DFT results

| Compound | Space group | Theory | Result |
|---|---|---|---|
| alpha-YbAlB₄ | - | DFT (r2SCAN) | unscreened plasma energy of free electrons 3.12 eV; least unscreened plasma energy over polarisations 2.16 eV; lowest plasmon 19.23 eV; sunlight absorbed by an opaque piece 48 %; daylight through a 10 nm film 41 %; width of hyperbolic range 0.00 eV |
| Sc₂Pd₂Zn | Immm, #71 | DFT (r2SCAN) | unscreened plasma energy of free electrons 4.28 eV; least unscreened plasma energy over polarisations 2.73 eV; lowest plasmon 11.45 eV; plasmonic quality −ε1/ε2 at 633 nm 0.33; sunlight absorbed by an opaque piece 41 %; daylight through a 10 nm film 39 % |